{"compound": "PtCu₅", "space_group": "P2/m, No. 10", "method": "HSE06", "lowest zone-center optical phonon frequency (negative if imaginary) [cm⁻¹]": 73.24}
{"compound": "C2N2O3", "space_group": "Pnma", "method": "rVV10", "lowest zone-center optical phonon frequency (negative if imaginary) [cm⁻¹]": -189.4}
{"compound": "Co₅Pt₂", "space_group": "C2/m, No. 12", "method": "EAM (force field)", "lowest zone-center optical phonon frequency (negative if imaginary) [cm⁻¹]": 81.15}
{"compound": "Ca₂NbIrO₆", "space_group": "Fm3̄m, No. 225", "method": "SevenNet-l3i5 (machine-learned potential)", "lowest zone-center optical phonon frequency (negative if imaginary) [cm⁻¹]": -218.3}
{"compound": "Hf2Sn", "space_group": "I4/mmm", "method": "HSE06", "lowest zone-center optical phonon frequency (negative if imaginary) [cm⁻¹]": 143.9}
{"compound": "Mn4GeC2As", "space_group": "P-6m2", "method": "MACE-MPA-0 (machine-learned potential)", "lowest zone-center optical phonon frequency (negative if imaginary) [cm⁻¹]": 48.31}
{"compound": "Ru₂Hf₂C₃", "space_group": "C2/m, No. 12", "method": "PET-OMat-S (machine-learned potential)", "lowest zone-center optical phonon frequency (negative if imaginary) [cm⁻¹]": 126.7}
{"compound": "HfTiAsB", "space_group": "P6₃mc, No. 186", "method": "PBEsol", "lowest zone-center optical phonon frequency (negative if imaginary) [cm⁻¹]": 83.99}
{"compound": "MnCo₄Fe₄", "space_group": "I4/mmm, No. 139", "method": "MEAM (force field)", "lowest zone-center optical phonon frequency (negative if imaginary) [cm⁻¹]": 148.7}
{"compound": "ZrPd₂Sb", "space_group": "P6₃/mmc, No. 194", "method": "PET-OMat-S (machine-learned potential)", "lowest zone-center optical phonon frequency (negative if imaginary) [cm⁻¹]": 55.45}
{"compound": "Cs₂LiMnCl₆", "space_group": "Fm3̄m, No. 225", "method": "SevenNet-l3i5 (machine-learned potential)", "lowest zone-center optical phonon frequency (negative if imaginary) [cm⁻¹]": 50.69}
{"compound": "CdSnSeTe", "system": "sheet, +2% biaxial strain in its plane", "method": "LDA", "lowest zone-center optical phonon frequency (negative if imaginary) [cm⁻¹]": 14.72}
{"compound": "Hf5W2", "space_group": "R-3m", "method": "PBEsol", "lowest zone-center optical phonon frequency (negative if imaginary) [cm⁻¹]": -31.28}
{"compound": "Heusler MnNi2Sb", "space_group": "Fm-3m", "method": "r²SCAN", "lowest zone-center optical phonon frequency (negative if imaginary) [cm⁻¹]": 118.9}
{"compound": "Hf3GeC2", "space_group": "P63/mmc", "method": "PET-MAD-S 1.6 (machine-learned potential)", "lowest zone-center optical phonon frequency (negative if imaginary) [cm⁻¹]": 50.05}
{"compound": "rorisite (CaFCl)", "space_group": "P4/nmm, No. 129", "system": "+1.2% biaxial strain in the (001) plane", "method": "r²SCAN", "lowest zone-center optical phonon frequency (negative if imaginary) [cm⁻¹]": 136.4}
{"compound": "Ba₂FeZnN", "space_group": "P4/mmm, No. 123", "method": "SevenNet-l3i5 (machine-learned potential)", "remark": "not the ground state", "lowest zone-center optical phonon frequency (negative if imaginary) [cm⁻¹]": 48.40}
{"compound": "CsZnCoH₆", "space_group": "P312, No. 149", "method": "PBEsol", "lowest zone-center optical phonon frequency (negative if imaginary) [cm⁻¹]": 49.86, "average high-frequency dielectric constant": 4.602, "orientationally averaged refractive index in the long-wavelength limit": 2.145}
{"compound": "CoPt₃Fe₄", "space_group": "C2/m, No. 12", "method": "SevenNet-l3i5 (machine-learned potential)", "lowest zone-center optical phonon frequency (negative if imaginary) [cm⁻¹]": 43.82}
{"compound": "PbSnZnTe₃", "space_group": "Imm2, No. 44", "method": "PET-OMat-S (machine-learned potential)", "lowest zone-center optical phonon frequency (negative if imaginary) [cm⁻¹]": -91.83}
{"compound": "RhSeBr", "space_group": "P3m1, No. 156", "method": "LDA", "lowest zone-center optical phonon frequency (negative if imaginary) [cm⁻¹]": 135.3}
{"compound": "SrIr₂O₆", "space_group": "P3̄1m, No. 162", "method": "MACE-MPA-0 (machine-learned potential)", "lowest zone-center optical phonon frequency (negative if imaginary) [cm⁻¹]": 94.69}
{"compound": "C₆Al₂Cl₁₀N₂S₄", "space_group": "P1̄, No. 2", "system": "at 0.5 GPa", "method": "r²SCAN+D3(BJ)", "lowest zone-center optical phonon frequency (negative if imaginary) [cm⁻¹]": 37.75}
{"compound": "CoPd₂Ni₃GeSi₅", "space_group": "Pmm2, No. 25", "method": "MACE-MPA-0 (machine-learned potential)", "lowest zone-center optical phonon frequency (negative if imaginary) [cm⁻¹]": 62.08}
{"compound": "Ir₈AgAu", "space_group": "P2/m, No. 10", "method": "PBEsol", "lowest zone-center optical phonon frequency (negative if imaginary) [cm⁻¹]": 62.63}
{"compound": "LiNO₃", "space_group": "R3̄c, No. 167", "system": "+1.5% uniaxial strain along [1-100], other dimensions held", "method": "PBEsol", "lowest zone-center optical phonon frequency (negative if imaginary) [cm⁻¹]": 124.6, "average high-frequency dielectric constant": 2.693, "orientationally averaged refractive index in the long-wavelength limit": 1.641, "expt.": "unstrained LiNO3 (R-3c): refractive index 1.735 (at 589 nm, in the basal plane)"}
{"compound": "ZrTaAl", "space_group": "P6₃/mmc, No. 194", "method": "PET-OMAD-S (machine-learned potential)", "lowest zone-center optical phonon frequency (negative if imaginary) [cm⁻¹]": 82.64}
{"compound": "HfMo₂Si₂C₅", "space_group": "P3m1, No. 156", "method": "PET-OMAD-S (machine-learned potential)", "lowest zone-center optical phonon frequency (negative if imaginary) [cm⁻¹]": 65.40}
{"compound": "C₆H₈N₂O₂Se", "space_group": "P2₁/c, No. 14", "method": "rVV10", "lowest zone-center optical phonon frequency (negative if imaginary) [cm⁻¹]": 34.77}
{"compound": "CrFe5Al4", "space_group": "P4/mmm", "method": "MACE-MPA-0 (machine-learned potential)", "lowest zone-center optical phonon frequency (negative if imaginary) [cm⁻¹]": 98.38}
{"compound": "NbCo₄Al₃", "space_group": "I4/mmm, No. 139", "method": "SevenNet-l3i5 (machine-learned potential)", "lowest zone-center optical phonon frequency (negative if imaginary) [cm⁻¹]": 137.7}
{"compound": "MgSc₂Sn₂", "space_group": "P4/mbm, No. 127", "method": "SevenNet-l3i5 (machine-learned potential)", "lowest zone-center optical phonon frequency (negative if imaginary) [cm⁻¹]": 75.22}